First-principles data

When a Cd dopant on a Pt site (Cd_{Pt}) in L12-ordered CrPt3 (1 out of 24) is calculated with HISS, the DOS within ~0.4 eV of E_F is 0.426 states/eV per atom, the spin polarisation in the vicinity of the Fermi level is 6.35 %, the M_tot per cell is 33.17 μ_B and the highest spin magnetic moment among all atomic sites is 3.477 μ_B. When ScRu6P4 (P-6m2) is calculated with r2SCAN+SOC, the DOS within ~0.4 eV of E_F is 0.440 states/eV per atom. We ran r2SCAN-L on a C dopant on a B site (C_{B}) in CaInB2O6 (R-3) (1 out of 8) and found that its DOS within ~0.4 eV of E_F is 0.413 states/eV per atom. When a neutral Ni vacancy defect (Vac_{Ni}) in Ni4AuGa3 (P4/mmm) (32-atom supercell) is calculated with r2SCAN, the DOS within ~0.4 eV of E_F is 0.469 states/eV per atom. We ran vdW-DF-C09 on PdAgTl2Cl6 (I4/m) and found that its DOS within ~0.4 eV of E_F is 0.222 states/eV per atom. When Np2Se5 (P42/nmc) is calculated with PBEsol, the DOS within ~0.4 eV of E_F is 1.780 states/eV per atom and the spin polarisation in the vicinity of the Fermi level is 91.84 %. We ran r2SCAN on Zn substituting for Al (site 1 of 3) in RhCo5Al6 (P4/mmm) (1 in 24) and found that its DOS within ~0.4 eV of E_F is 0.386 states/eV per atom. When a neutral H interstitial in La2Rh3Al (R-3m) (24-atom cell) is calculated with LDA (VWN), the DOS within ~0.4 eV of E_F is 0.450 states/eV per atom. When Sr3Ga8 (C2/m) is calculated with vdW-DF-cx, the DOS within ~0.4 eV of E_F is 0.379 states/eV per atom. We ran r2SCAN on Ca2Pt3AuGe4 (P-4m2) and found that its DOS within ~0.4 eV of E_F is 0.395 states/eV per atom. When AuAg6In2 (C2/m) is calculated with HSE06, the DOS within ~0.4 eV of E_F is 0.234 states/eV per atom. We ran PBEsol on an Al dopant on an In site (Al_{In}) in BaAg3In4 (P4/mmm) (dopant: Al, 25%) and found that its DOS within ~0.4 eV of E_F is 0.431 states/eV per atom. We ran SOGGA on Zr4Ag4Si5Ge3 (I-42m) and found that its DOS within ~0.4 eV of E_F is 0.400 states/eV per atom. When an Ag dopant on an Au site (Ag_{Au}) (next to 12 Pd) in Pd8Au3 (C2/m) (1 out of 9) is calculated with HSE06 (remark: doubtful: the cells may differ in a second way, such as a distortion that only some of them made, so their differences needn't come from the stated change), the DOS within ~0.4 eV of E_F is 0.916 states/eV per atom. We ran HSE06 on Lu3Pd4 (R-3) and found that its DOS within ~0.4 eV of E_F is 0.370 states/eV per atom. When MgNi2Cu3 (C2/m) is calculated with HSE06, the DOS within ~0.4 eV of E_F is 0.418 states/eV per atom.